{"compound": "Dy₃Er₃Pb₂B₂", "space_group": "Pmmm, no. 47", "system": "(100) face", "method": "r2SCAN", "surface energy [J/m2]": 1.19}
{"compound": "MoOS", "space_group": "R3m, no. 160", "method": "r2SCAN+rVV10", "net magnetic moment [μB/atom]": 0.00}
{"compound": "NaMoO₂", "space_group": "P6₃/mmc, no. 194", "method": "r2SCAN+U", "net magnetic moment [μB/atom]": 0.00}
{"compound": "Lu₂Ir₅InB₂", "space_group": "Cmmm, no. 65", "method": "r2SCAN", "net magnetic moment [μB/atom]": 0.00}